DFT-HSE06 gives the point defect Cr_Zn in cubic Zn4SeS3 [P-43m, cubic] (ordered alloy) a dNN(Cr–S) at q = +1 of 2.30 Å, a magnitude of the Cr displacement from its lattice site for defect charge +1 of 0.14 Å, a dNN(Cr–S) at q = 0 of 2.37 Å, a magnitude of the Cr displacement from its lattice site for defect charge 0 of 0.11 Å, a dNN(Cr–S) at q = -1 of 2.42 Å and a magnitude of the Cr displacement from its lattice site for defect charge -1 of 0.22 Å.